First-principles data

Crystal  Space group  System  Method  Remark  E_surf [J/m2]
ZrSn2  Fddd  (010) surface, 9.7 Å film  PET-OMAD-S (machine-learned potential)  -  1.25
Bi2O2Se  I4/mmm  (101) surface, 7.4 Å film  PBE  doubtful: it includes the strain energy of another functional's geometry  0.45
TiPtSi2  Pmn21  (100) surface plane, film thickness 8.1 Å  PBEsol  doubtful: it includes the strain energy of another functional's geometry  1.33
theta-tantalum nitride  -  (11-20) surface plane, film thickness 10.3 Å  PBE  -  3.09
HfIr3  Pm-3m  (111) surface plane, film thickness 9.1 Å  PBE  doubtful: it includes the strain energy of another functional's geometry  2.43
Au4Ag  C2/m  (001) surface, 6.1 Å film  PBEsol  -  1.16
In4GaAlN6  Cm  (010) surface, 10.2 Å film  r2SCAN  -  1.67
vacancy-ordered double perovskite cesium hexachlorostannate  Fm-3m  (111) surface plane, film thickness 6.0 Å  PBEsol  -  0.07
Co2Cu  P2/m  (001) surface, 12.1 Å film  PBEsol  -  1.99
InCu3O2  P2  (100) surface plane, film thickness 9.1 Å  PBEsol  doubtful: it includes the strain energy of another functional's geometry  0.57
BiPd  P63/mmc  (11-20) surface plane, film thickness 8.6 Å  WC  doubtful: it includes the strain energy of another functional's geometry  0.90
B20 cobalt monosilicide  P213  (001) surface plane, film thickness 6.6 Å  PBE  -  1.90
ZrV2N3  P-3m1  (10-10) surface plane, film thickness 7.8 Å  MACE-MPA-0 (machine-learned potential)  -  1.58
RhCoAl2  P4/mmm  (110) surface plane, film thickness 6.2 Å  MACE-MPA-0 (machine-learned potential)  -  1.95
Rh2O3  R-3c  (0001) surface, 7.0 Å film  MACE-MPA-0 (machine-learned potential)  -  0.82
Mo2AsP  Pmc21  (010) surface plane, film thickness 6.4 Å  LDA  doubtful: it includes the strain energy of another functional's geometry  2.63
TiTa  Cmmm  (100) surface plane, film thickness 9.7 Å  PBE  doubtful: it includes the strain energy of another functional's geometry  2.00
FeB-type TiSi  Pnma  (010) surface, 7.3 Å film  PW91  doubtful: it includes the strain energy of another functional's geometry  1.94
PtPdSi  P-62m  (10-10) surface plane, film thickness 22.4 Å  r2SCAN  doubtful: it includes the strain energy of another functional's geometry  1.71
L12 Pd3Fe  -  (111) surface plane, film thickness 6.7 Å  MEAM (force field)  -  1.78
cadmium metasilicate  C2/m  (100) surface plane, film thickness 6.7 Å  LDA  doubtful: it includes the strain energy of another functional's geometry  0.43
Zr2NiZnAl2  C2/m  (010) surface plane, film thickness 5.7 Å  PBEsol  -  1.93
Li2AgSn2  I41/amd  (001) surface plane, film thickness 9.9 Å  PBE+D3  -  1.20
CsCl-type ScRu  -  (110) surface plane, film thickness 6.7 Å  PBE  doubtful: it includes the strain energy of another functional's geometry  1.88
Zn3S2Se  P3m1  (11-20) surface plane, film thickness 3.9 Å  PBE+D3(BJ)  doubtful: it includes the strain energy of another functional's geometry  0.51
Mn2NiAuSb2  R3m  (11-20) surface plane, film thickness 6.4 Å  PET-OMat-S (machine-learned potential)  -  0.82
MnFeNi2  I-4m2  (100) surface, 3.5 Å film  MEAM (force field)  not the ground state  1.98
alpha-SnS  Pnma  (010) surface, 8.1 Å film  revPBE  doubtful: it includes the strain energy of another functional's geometry  0.22
PdNiGe2  P21/m  (010) surface plane, film thickness 5.3 Å  PET-OMat-S (machine-learned potential)  -  1.09
B4 zinc oxide  -  (10-10) surface plane, film thickness 5.6 Å  PET-OMAD-S (machine-learned potential)  -  0.92
GaBP2  P3m1  (11-20) surface plane, film thickness 5.3 Å  PBE  -  0.61
Sr2MgB2O6  C2/m  (100) surface plane, film thickness 8.0 Å  PBE  -  0.84